Calculated properties

rev-vdW-DF2//r2SCAN+rVV10 gives the reaction O-Si(SiCl3)Cl2* + OH → O-Si(SiCl3)Cl(OH)* + Cl (ligand's substitution by a radical; following O-H* + Si2Cl6 → O-Si(SiCl3)Cl2* + HCl; the grafted Si is bonded to one O of the surface; SiCl3 = trichlorosilyl) on (101) face of α-cristobalite (SiO<sub>2</sub>) bearing 4.9 single silanols (≡Si–OH) per square nanometre (in-plane supercell area of 1.63 nm²) (remark: not checked against measurements; a barrierless path may exist) a forward barrier from the adsorbed state of -0.04 eV, a barrier height measured from the separated reactants of -0.42 eV, a reverse activation energy relative to the adsorbed products of 0.80 eV and a maximum rise in energy from any state to a later one on the full reaction and desorption profile of 0.38 eV.